Computed values

SevenNet-l3i5 (machine-learned potential) predicts that CuO2 (Fd-3m, #227) (+2% biaxial strain in the (001) plane, other dimensions held) has a strain energy E_s of 4.094 meV atom⁻¹ and an average in-plane stress (σ_xx + σ_yy)/2 (tensile > 0) of 2.750 GPa.
DFT-PBE predicts that FePtNi2 (R-3m, #166) (+1% uniaxial strain along [0001]) has a magnetization M of 1.06 Bohr magnetons per atom.
RPBE predicts that LaMnSi2 (Cmcm, #63) has a calculated E_g of 0.00 eV.
HSE06@PBE predicts that Li2Sr2CTe (Pmn2_1, #31) has a calculated minimum direct band gap of 1.182 eV.
DFT-PBEsol gives KLaSn2O6 (P4/mmm) (+0.8% biaxial strain in the (001) plane) a cell volume per atom of 13.5 Å³ per atom.
DFT-PBEsol predicts that SnPbSi2P2As2 (Cm, #8) has a formation energy per atom of 0.00 eV per atom.
DFT-PBEsol predicts that TiCrCo2Sb2 (R3m, #160) (+1.5% uniaxial strain along [11-20]) has a magnetization M of 0.33 Bohr magnetons per atom.
PET-MAD-S 1.6 (machine-learned potential) gives CuZn2ScS4 (I-42m, #121) a minimum optical phonon frequency ω_min at the Γ point (imaginary modes negative) of 83.54 cm⁻¹.